## amorphous Si3N4 with 4.3 NH2 and 4.3 NH per nm², reaction [C2H3O2]* + Mo(NMe2)4 → NMe2* + [C2H3O2]Mo(NMe2)3 (Mo(NMe2)4 = tetrakis(dimethylamido)molybdenum) at a full inhibitor layer of acetic acid (bound by AcOH + NH2* → C2H3O2* + NH3; 4.3 per nm²), less one molecule per cell,, 1.16 nm² cell, gas at 10 Pa
transition-state theory on HSE06-D3(BJ)//r2SCAN+rVV10 results
remark: not checked against measurements; an unconfirmed saddle; its edge-sharing tetrahedra may be unusually reactive; one patch of a glass that a learned potential made; the slab has a lower form; with estimated vibrations
log k (base 10, k in s⁻¹) for the surface reaction from the adsorbed state at 250 °C: -15.2

## bare ruthenium(0001), reaction HfCp(NMe2)3 → Hf(C5H5)(NMe2)2* + NMe2* (HfCp(NMe2)3 = (cyclopentadienyl)tris(dimethylamido)hafnium) at a full inhibitor layer of pivalic acid (bound by tBuCOOH → C5H9O2* + ½ H2; 3.8 per nm²), less one molecule per cell,, lateral cell area 1.57 nm², under 10 Pa of gas
transition-state theory on optB88-vdW//r2SCAN+rVV10 results
remark: not checked against measurements; the inhibitors move aside, over an unknown barrier; with estimated vibrations
log k (base 10, k in s⁻¹) for the surface reaction from the adsorbed state at 250 °C: -9.5